First-principles data

Fe73Si17B10 glass by r²SCAN (remark: a learned potential made the glass) -> mass density 6.892 g/cm3, average coordination number 12.1, bond length averaged over all bonds 2.514 angstrom, formation energy -0.0388 eV atom⁻¹
amorphous Hf0.38Al0.37Y0.25O0.676N0.676 by r2SCAN+rVV10 (remark: a learned potential made the glass) -> mass density 6.513 g/cm3, elastic modulus (E) 141 GPa, mean cation coordination number 5.14, bond length averaged over all bonds 2.107 angstrom, formation energy -2.54 eV atom⁻¹
amorphous Al37Si34Zr15B14 oxynitride with 33% N by r2SCAN+rVV10 (remark: a learned potential made the glass) -> mass density 3.225 g/cm3, elastic modulus (E) 136 GPa, mean cation coordination number 4.26, bond length averaged over all bonds 1.810 angstrom, formation energy -2.42 eV atom⁻¹
amorphous Si0.65Mg0.3B0.05O0.769N0.604 by r2SCAN with HSE06's shift (remark: a learned potential made the glass) -> computed optical gap E_opt from Tauc extrapolation 5.00 eV, optical constant n at 633 nm 1.771